Computed values

Compound  Symmetry  System  Functional  Result  measured
4H-InN  P63mc  -  DFT (r2SCAN)  density 6.86 g/cm³; energy above competing phases 7 meV/atom; cohesive energy 3.69 eV/atom; states at Fermi level 0.00 per eV per atom  InN (wurtzite, P63mc): density = 6810 kg/m³ (300 K), cohesive energy = 3.98 eV per atom
MoTc4Si3  I4/mcm, tetragonal  -  DFT (PBEsol)  logarithmic mean energy of the phonons that couple 14.9 meV; London penetration depth without defects 95 nm; coherence length without defects 11 nm; spread of the superconducting gap over the Fermi surface 30 %; product of λ and the phonons' mean square energy 409 meV²  -
AlTi(BO3)2  P2/c  -  r2SCAN+U  bulk modulus 206 GPa  -
KBaBiUO7  Imma, orthorhombic  temperature: 900, bands: hse06, carriers: electrons, doping: 19  strained cells' stresses (r2SCAN)  longitudinal modulus, as AMSET was given it 163 GPa  -